In4PBiSb2 (No. 25) was studied in PET-OMat-S (machine-learned potential), where its bulk modulus K equals 39 GPa.

HgInGaTe4 (I-4) (+1.5% biaxial strain in the (001) plane) was studied in HSE06@PBE, where its calculated E_gap equals 1.16 eV.

Within PBE, LiZnB2 (No. 187) (at 4 GPa) is found to have an a of 3.813 Å, a c-axis length of 3.191 Å, a mass density of 3.881 g/cm^3, a mean NN distance of 1.899 Å, a shortest Zn–neighbor distance in the first coordination shell of 2.202 Å and a longest Zn–X distance (X = first-shell neighbor) of 2.202 Å.

W3MoSe6Te2 (P-6m2) was studied in optB88-vdW, where its heat of formation equals -0.39 eV atom⁻¹.